## TaWSi, thin film exposing the (010) face, film thickness ca. 9 Å, Miller indices {100} in the underlying tetragonal lattice, Zr substitution at the outermost Ta positions
DFT (PBEsol) results
calculated band gap: 0.00 eV

## KSnFBr2 (space group P21/m, No. 11)
PET-MAD-S 1.6+D3(BJ) (machine-learned potential) results
shear modulus (Hill average): 9.43 GPa
Young's modulus (Hill average): 24.09 GPa
Poisson's ratio (Hill average): 0.278

## Ti5MoC6 (space group C2/m, No. 12)
WC results
remark: doubtful: it includes the strain energy of another functional's geometry
energy of formation: -0.87 eV/atom

## MgHg2ZnS4 (space group R3m, No. 160), In_Zn defect, 1 in every 4 substituted
DFT (PBEsol) results
remark: doubtful
substitution energy: 0.86 eV

## Re2S3Se (space group P-1)
rev-vdW-DF2 results
energy of formation: -0.61 eV/atom

## Ga4NP3 (11-20) surface (space group P3m1, No. 156), 3.7 Å thin film
PET-OMat-S (machine-learned potential) results
surface energy: 0.33 J/m2

## Sn2Ge2SSe7 (space group P3m1, No. 156), Ge_Se^0 defect (site 1 of 7), 36-atom supercell, referenced to the pure elements
mBEEF results
remark: doubtful: it includes the strain energy of another functional's geometry
defect formation energy: 0.83 eV

## Al6PAs5 (space group Cm, No. 8)
DFT (PBEsol) results
lattice constant a: 6.913 Å
lattice constant b: 11.98 Å
lattice constant c: 6.913 Å

## Cs3Ag3AsP (space group R3m, No. 160)
HSE06 hybrid DFT results
volume: 33.4 Å³/atom

## Na4AuCoO5 (space group Cmcm, No. 63), V_Au^0 defect, 44-atom supercell
r2SCAN meta-GGA results
calculated widest gap near the Fermi level: 0.514 eV

## ordered Cd0.2Zn0.8S (100) surface (space group Imm2, No. 44), 3.8 Å thin film
r2SCAN meta-GGA results
surface energy: 0.42 J/m2

## Sn7C (space group P-43m)
DFT (PBEsol) results
energy of formation: 0.39 eV/atom

## La2Pt6Ga (space group C2/m, No. 12)
r2SCAN meta-GGA results
density of states within about 0.4 eV of the Fermi level: 0.362 states/eV per atom

## Lu2Te3 (100) surface (space group Fddd, No. 70), 8.4 Å thin film
HSE06 hybrid DFT results
calculated band gap: 1.67 eV

## ScHfTaO6 (space group P42nm)
MS0 results
remark: doubtful: it includes the strain energy of another functional's geometry
energy of formation: -3.48 eV/atom

## LaZnAsN (11-20) surface (space group P63mc, No. 186), 8.0 Å thin film
GAM results
work function: 3.96 eV

## VAl5, thin film exposing the (10-10) face, approximately 13 Å in thickness, {11-20}-oriented in the parent hexagonal frame, indium in place of the outermost aluminum
HSE03 results
remark: doubtful
work function: 4.02 eV

## Zr3Ni4Si2 (space group P-62m, No. 189)
HSE06 hybrid DFT results
remark: doubtful: it includes the strain energy of another functional's geometry
energy of formation: -0.69 eV/atom

## SrGeF6 (space group Fm-3m, No. 225)
DFT (PBEsol) results
shear modulus (Hill average): 20.69 GPa
Young's modulus (Hill average): 55.03 GPa
elastic constant C11: 140.4 GPa
elastic constant C12: 10.62 GPa
elastic constant C44: 7.17 GPa

## Ti2PtNi2, thin film exposing the (100) face, approximately 10 Å thick, indexed in the ordered unit cell, with Co on the outermost Ni sites
DFT (PBEsol) results
work function: 4.05 eV

## Mg2CdHgSe4 (space group Cm, No. 8)
HSE06 hybrid DFT results
calculated band gap: 1.88 eV

## TiMnO4 (space group P21/c)
GW (G₀W₀@r²SCAN) results
calculated widest gap near the Fermi level: 2.024 eV
calculated gap between filled and empty levels: 2.024 eV

## Pb3Sn2SeTe4 (space group Cm, No. 8), As_Te defect (site 2 of 4), 1 in every 12 substituted
DFT (PBEsol) results
calculated gap between filled and empty levels: 0.000 eV

## In3Al3P4As2 (space group P3m1, No. 156), V_P^0 defect (site 2 of 4), 36-atom supercell
DD-PBE0 results
remark: doubtful: a hybrid seldom loses a moment, so this one has probably kept a false state from its start
calculated widest gap near the Fermi level: 0.504 eV
calculated gap between filled and empty levels: 0.000 eV
net spin moment of the cell: 0.000 μB
largest spin moment on one atom: 0.000 μB

## Au4Hf2ZrSn4 (space group I-42m, No. 121), V_Sn^0 defect (site 2 of 2), 33-atom supercell
DFT (PBEsol) results
calculated gap between filled and empty levels: 0.000 eV

## GaBAs2 (space group P3m1), (11-20) surface, 11.0 Å film
HSE06 hybrid DFT results
ionization energy: 4.89 eV

## Mg4Pt2Ga3 (space group C2/m), (110) surface, 8.1 Å film
DFT (PBEsol) results
density of states within about 0.2 eV of the Fermi level: 0.488 states/eV per atom

## Sr2Ir2GaSi (space group P4mm, No. 99), Ar_i^0 defect, 24-atom supercell, referenced to the pure elements
AM05 results
remark: doubtful: it includes the strain energy of another functional's geometry
defect formation energy: 2.53 eV

## LaPtInGa2 (100) surface (space group P4/nmm, No. 129), 6.6 Å thin film
DFT (PBEsol) results
density of states within about 0.2 eV of the Fermi level: 0.549 states/eV per atom

## K2LaO6At (space group Fm-3m, No. 225), Te_At defect, 1 in every 4 substituted
r2SCAN meta-GGA results
lattice constant a: 8.649 Å
mean distance from the doped site to its 6 nearest neighbours: 1.929 Å
change in volume per atom: -0.714 %

## Ti3Ta3C4Si2 (space group P-3m1, No. 164), V_Ta^0 defect (6-fold site), 48-atom supercell, referenced to the pure elements
HSE06 hybrid DFT results
remark: doubtful: it includes the strain energy of another functional's geometry
defect formation energy: 6.08 eV

## CsKNa2Te2 (10-10) surface (space group P-3m1, No. 164), 13.9 Å thin film
DFT (PBEsol) results
electron affinity: 2.74 eV